Calculated properties

r2SCAN meta-GGA gives Pt solute at the Σ5(210)[001] STGB in fcc Ir (areal solute density 1/0.83 nm⁻²) (remark: this method missed its lab check) a segregation energy from a substitutional site in bulk Ir (negative if bound) (most stable site) of -0.50 eV.